## GdScGe (No. 139), (100) facet, 8.4 Å slab
HSE results
density of states within about 0.2 eV of the Fermi energy: 0.357 states/eV per atom
spin polarization around the Fermi energy: 84.58 %
maximum spin magnetic moment on a single atom: 7.372 μ_B

## SrPt<sub>2</sub>ZnIn (No. 119), Hg<sub>Zn</sub>, substituted fraction x = 1/5
HSE results
density of states within about 0.4 eV of the Fermi energy: 0.358 states/eV per atom